{"compound": "Y2SbTe", "space_group": "P4/mmm", "system": "(110) surface, 9.2 Å film", "method": "LDA", "remark": "doubtful", "work function [eV]": 3.3}
{"compound": "(11-20) Hf2ZrNbN4 surface", "space_group": "R-3m", "system": "7.9 Å thick film", "method": "MS-B86bl", "work function [eV]": 3.2}
{"compound": "(110) Y4HfN5 surface", "space_group": "I4/m", "system": "21.3 Å thick film", "method": "r²SCAN", "work function [eV]": 1.8}
{"compound": "(001) SrMgGe3 surface", "space_group": "Cmcm", "system": "6.1 Å thick film", "method": "GGA-PBEsol", "work function [eV]": 4.0}
{"compound": "(010) Ca2Zn3In surface", "space_group": "Cm", "system": "9.1 Å thick film", "method": "r²SCAN", "work function [eV]": 3.6}
{"compound": "Sc3Zr", "system": "thin film exposing the (0001) face, ~8 Å thick, outermost Sc replaced by Y", "method": "HSE06", "work function [eV]": 3.8}
{"compound": "(110) fcc ruthenium surface", "system": "16.0 Å thick film", "experiment": "Ru (hcp, P63/mmc): work function = 4.71 eV (298 K)", "method": "GGA-PBEsol", "work function [eV]": 4.5}
{"compound": "(11-20) HfTi2MoN4 surface", "space_group": "P-3m1", "system": "4.4 Å thick film", "method": "HSE06", "work function [eV]": 3.3}